Calculated properties

pyrite-type PdN2 in Pa-3, #205, (211) face by r2SCAN -> surface energy γ 0.07 J m-2
TiGe in Pnma by r2SCAN -> net magnetization 0.00 Bohr magnetons per atom
NaTaSiO5 in C2/c, #15 by r²SCAN+rVV10 -> maximum acousto-optic figure of merit M2 for longitudinal waves 1.77 10⁻¹⁵ s³/kg, highest value of the Brillouin figure n⁷p²/(ρv) 85.9 10⁻⁹ m² s/kg, dn_avg/dP 2.29 10⁻³ per GPa, maximum stress-optic coefficient 6.45 per TPa
Ga2BiAs in I-42d, #122 by r²SCAN+rVV10 (remark: without scattering by electrons) -> κ_lat along the a axis at 300 K from the phonon Boltzmann equation in r2SCAN 11.42 W m⁻¹ K⁻¹, BTE-calculated b-direction phonon thermal conductivity κph at 300 K in r2SCAN 11.42 W m⁻¹ K⁻¹, r2SCAN BTE lattice thermal conductivity along c at 300 K 10.38 W m⁻¹ K⁻¹, isotopically pure average lattice thermal conductivity at 300 K (r2SCAN, BTE) 11.12 W m⁻¹ K⁻¹, κL along the highest-κ direction at 300 K (r2SCAN, BTE) 11.42 W m⁻¹ K⁻¹
CaLa4Si3O13 in P-3, #147 by r2SCAN -> net magnetization 0.00 Bohr magnetons per atom
LaBi4Fe5O15 in P1 by r²SCAN+U -> piezoelectric charge coefficient d33 along the direction of its maximum 53.2 pC/N, maximum longitudinal piezoelectric stress coefficient 4.87 C m⁻², largest thin-film transverse piezoelectric coefficient e31,f 4.20 C m⁻², hydrostatic charge constant (dh) 24.6 pC/N, largest shear piezoelectric strain constant 101.45 pC/N
ordered Cd0.8Zn0.2Te in R3m, #160, temperature: 300, mass of: Zn, mass: 200.6 by Boltzmann equation in r²SCAN+rVV10, with Zn's mass set to 200.6 -> off-diagonal share of the phonon thermal conductivity at 300 K from r2SCAN Boltzmann transport with one atomic species assigned a different mass 3.11 %, relative weight of four-phonon processes in the scattering of heat-conducting phonons at 300 K after changing the mass of one atomic species (r2SCAN Boltzmann transport) 30.6 %, phonon mean free path at 50% cumulative lattice thermal conductivity at 300 K (BTE, r2SCAN, one element's mass changed) 97.2 nm, a-axis lattice thermal conductivity κ_lat at 300 K with mass substitution on one element (r2SCAN, phonon BTE) 3.45 W m⁻¹ K⁻¹, κL along b at 300 K (r2SCAN, phonon BTE, modified mass for one element) 3.45 W m⁻¹ K⁻¹, phonon thermal conductivity in the c direction at 300 K from the BTE with r2SCAN force constants and one element assigned a different mass 3.23 W m⁻¹ K⁻¹
ThTa2O7 in C2/m by HSE06 -> calculated bandgap 4.29 eV
AgIn2AsTe2 in I-4m2 by HSE06 -> net magnetization 0.00 Bohr magnetons per atom
perovskite MnVO3 in Pnma, #62 by r2SCAN -> formation energy from the elements -2.35 eV per atom
Rh4SnSb in Cmcm, #63 by r2SCAN -> transport spin polarization (negative if minority spins dominate) 0.00 %, smallest unscreened plasma frequency for any polarisation direction 2.27 eV, maximum directional plasma frequency ωp,max 3.66 eV, ρλ figure of merit 17.2 10⁻¹⁶ Ω m², ρλ figure of merit along the optimum axis 13.6 10⁻¹⁶ Ω m², ρ × λ (worst-case axis) 23.1 10⁻¹⁶ Ω m²
Th2GeBr2 in R-3m, #166 by rev-vdW-DF2 -> formation energy from the elements -1.27 eV per atom
Mg2In7 in P-31m, #162 by linear response in r²SCAN -> λep 0.899
Mg4NiIn in Immm, #71 by phonons alone in r²SCAN, at 300 K -> electron mean free path λ at 300 K (r2SCAN, with any SOC correction) 14.3 nm, ρph(300 K) 14.49 μΩ cm
Fe5CoGe6 in P2/m, #10 by r2SCAN -> largest local moment 2.39 Bohr magnetons, magnetisation μ0M 0.00 T, absolute value of the spin polarization at EF 0.00 %, lowest energy among non-FM spin configurations, referenced to FM -29 meV per magnetic atom
layered perovskite RbLaNb2O7 in Imma, #74 by DD-RSH-CAM with spin-orbit coupling -> calculated bandgap 4.83 eV
Li2In5 in P4/mbm, (001) surface by r2SCAN -> surface energy γ 0.47 J m-2
Ti3O3N2 in Cmcm, #63, (023) face by r²SCAN+rVV10 -> surface energy γ 1.23 J m-2
Cu2ZnSiSe3S in Cm, #8 by HSE06, on the structure from r²SCANh -> optical dielectric constant ε∞ calculated with HSE06 6.79
α-Hf2O(PO4)2 by r²SCAN+rVV10 -> formation energy from the elements -3.16 eV per atom
LiTl4F5 in I4/m, #87 by BSE on r²SCAN -> X-ray linear dichroism (XLD) at the fluorine K edge 1.22 Mb, energy of the first F K-edge peak below the conduction band minimum (BSE) -0.1 eV
CaCdO2 in P4/mmm, #123 by r2SCAN -> mean atomic volume 13.3 Å^3/atom
SrCu9Zn2 in I41/amd by Meep, on r²SCAN -> extinction ratio of the wire-grid polariser at a wavelength of 365 nm 21.0 dB, WGP transmittance at 365 nm 66 %
LiZnAsO4 in Imma by r2SCAN -> net magnetization 0.00 Bohr magnetons per atom
LaTh3Sb4 in Cmmm by r²SCAN+rVV10 -> net magnetization 0.00 Bohr magnetons per atom
Gd2W4O15 in P2_1/c, #14 by r²SCAN+U+rVV10 -> minimum optical vibrational frequency 36 cm-1
Fe2TiGa in Fm-3m, gap: HSE06, wavelength: 365, period: 100, width: 30, height: 150 by r²SCAN, with independent particles -> n_film(365 nm) 3.26, imaginary refractive index k of the film at 365 nm 3.12
CdNi2TeO6 in R3, #146 by r²SCAN+U -> mean atomic volume 11.3 Å^3/atom
Hf2GaSi in Amm2, #38 by r2SCAN -> mean atomic volume 17.7 Å^3/atom
Al10Si2O19 in Pm, #6 by r2SCAN -> mean atomic volume 11.2 Å^3/atom
Ac6IrO12 in R-3, #148 by r2SCAN -> net magnetization 0.00 Bohr magnetons per atom
P in P-1, (012) surface by r²SCAN+rVV10 -> surface energy γ 0.13 J m-2